Within PBEsol, KLiNb2O6 [R3] is found to have a calculated band gap of 2.68 eV. Within MS-PBEl, RhPd5Au3 [No. 44] is found to have a D(E) averaged from about 0.4 eV below to about 0.4 eV above E_F of 1.423 states/eV per atom.